Compound  Symmetry  System  Functional  Formation energy [eV]
PdFe4Hf  F-43m, no. 216  neutral Hf-site vacancy (VHf), 24-atom cell, μi = μi(pure element)  MACE-MPA-0 (machine-learned potential)  4.42
NbTiHf2Si8  C222, no. 21  neutral Si-site vacancy (VSi) (next to 2 Hf, 9 Si and 3 Ti), 36-atom cell, μi = μi(pure element)  r²SCAN  2.11